Calculated properties

formula & case & functional & remark & result \\
\hline
a-HfO₂ with 6.7 F/nm² & ligand transfer F* + GaCl3 → Cl* + GaFCl2, which hands Cl to a top Hf atom (originally bonded to 5 F and 1 O), 1.19 nm² surface cell & rev-vdW-DF2//r2SCAN+rVV10 & not checked against measurements; one patch of a glass that a learned potential made; the surface is metastable, as it has a lower form & adsorption energy of the reactant in the initial state, negative when bound -1.23 eV; reaction energy from the separated reactants to the separated products 0.60 eV; energy of reaction from the isolated reactants to the adsorbed products, without desorption -0.74 eV; desorption energy of the volatile product 1.34 eV \\
clean Ge(111)-2×2 with adatoms & reaction H2Se(g) → SeH* + H* (dissociative adsorption; SeH goes to the Ge adatom and H to the Ge rest atom) at an adatom and the nearest rest atom (bare Ge and bare Ge), 1.66 nm² cell & RPBE//r2SCAN+rVV10 & not checked against measurements & ΔE_ads before reaction (negative if bound) 0.09 eV; ΔE_rxn from the separated reactants to the product -0.86 eV \\
α-cristobalite SiO2(101) with 4.9 single silanols per nm² & reaction Ga-O-H* + Zr(NMe2)4 → Ga-O-Zr(NMe2)3* + HNMe2 (next cycle's ligand exchange; following O-H* + GaMe3 → O-GaMe2* + CH4 and then O-GaMe2* + H2O → O-GaMe(OH)* + CH4 and then O-GaMe(OH)* + H2O → O-Ga(OH)2* + CH4; the grafted Ga is bonded to one O and one OH of the surface), 1.63 nm² cell & HSE06-D3(BJ)//r2SCAN+rVV10 with a ωB97M-V cluster correction & not checked against measurements; includes a rearrangement of the surface; the starting surface has a lower form & pre-reaction adsorption energy (negative = energetically favorable) -2.56 eV \\
β-Si3N4(0001) with 6.0 NH2 and 6.0 NH per nm² & reaction Al-N-H* + AlCl3 → Al-N-AlCl2* + HCl (next cycle's ligand exchange; following N-H* + AlMe3 → N-AlMe2* + CH4 and then N-AlMe2* + NH3 → N-AlMe(NH2)* + CH4 and then N-AlMe(NH2)* + NH3 → N-Al(NH2)2* + CH4; the grafted Al is bonded to one N and two NH2 of the surface), 1.50 nm² cell & r2SCAN+rVV10 & not checked against measurements & pre-reaction adsorption energy (negative = energetically favorable) -2.79 eV; reaction energy from separated reactants to separated products -1.00 eV; E(adsorbed products before desorption) − E(separated reactants) -1.92 eV; E_des of the gas-phase product 0.93 eV \\
Si(100)(2×1) with two H atoms per dimer (one on each Si) & etch step (*Si)2(*SiH)Si• + NF3(g) → (*Si)2(*SiH)SiF + NF2(g) (the dangling bond taking F from NF3), 1.18 nm² surface cell & HSE06-D3(BJ)//r2SCAN+rVV10 with a CCSD(T) cluster correction & not checked against measurements & energy of adsorption before reaction (negative = favourable) -0.11 eV; reaction energy from separated reactants to separated products -3.35 eV; ΔE_rxn from isolated reactants to adsorbed products (before desorption) -3.47 eV; desorption energy E_des of the volatile product 0.12 eV \\
H-covered AlN(0001̄) & reaction AlCH3(g) + H* → AlH(CH3)* (insertion in a surface bond) at a surface N atom, 3/4 of top-layer atoms capped by H, 1.00 nm² supercell & rev-vdW-DF2//r2SCAN+rVV10 & not checked against measurements & pre-reaction adsorption energy (negative = energetically favorable) -1.51 eV; ΔE_rxn (separated reactants → product) -2.72 eV \\
otherwise clean InN(101̄0) surface & reaction Ga(CH3)3(g) + NH2* → NH(Ga(CH3)2)* + CH4(g) (exchange with a surface group; the two bonds swap partners) at a surface In atom, neighbouring N site occupied by H, cell area 1.61 nm² & rev-vdW-DF2//r2SCAN+rVV10 & not checked against measurements; the surface rearranged as it relaxed & ΔE_ads before reaction (negative if bound) -1.62 eV; reaction energy from separated reactants to separated products -0.92 eV; energy of reaction from isolated reactants to adsorbed products, before any product desorbs -1.00 eV; desorption energy of the gas-phase product 0.09 eV \\
clean InAs(001)-β2(2×4) & reaction PH2C(CH3)3(g) → PHC(CH3)3* + H* (dissociative adsorption) at the two atoms of one dimer (bare As and bare As), first-layer dimer, supercell area 2.96 nm² & HSE06-D3(BJ)//r2SCAN+rVV10 & not checked against measurements; the adsorbed state is at another site & ΔE_ads before reaction (negative if bound) -1.37 eV \\